Calculated properties

Q: What does rev-vdW-DF2 give for NH$_{3}$* on Mo(111)?
A: The nearest surface Mo distance from adsorbate N is 2.29 Å and the max. N-H bond length (adsorbate) is 1.03 Å.

Task: estimate the rev-vdW-DF2 result for the (CH$_{3}$)$_{3}$CN adsorbate on the mixed molybdenum/nitrogen termination of beta-Mo$_{2}$N(001).
Answer: nearest surface Mo distance from adsorbate N 2.25 Å, d_C–C of the adsorbed species 1.53 Å and C–N bond length in the adsorbate 1.51 Å

Task: estimate the rev-vdW-DF2 result for SiBrN(CH$_{3}$)$_{2}$ on a tetragonal MoSi$_{2}$(110) surface terminated by both Mo and Si atoms.
Answer: nearest surface Mo distance from adsorbate N 2.39 Å, shortest Si(adsorbate)–Si(surface) bond length 2.28 Å, nearest surface Mo distance from adsorbate Si 2.85 Å, C–N bond length in the adsorbate 1.48 Å, N–Si bond length in the adsorbate 1.82 Å and Si–Br bond length in the adsorbate 2.29 Å

Q: What does r²SCAN+rVV10 give for atomic N adsorbed on a free monolayer of MoS2, with one top S in 16 missing (coverage 0.72 per nm²)?
A: The minimum N-Mo distance between adsorbate N and surface Mo is 2.00 Å.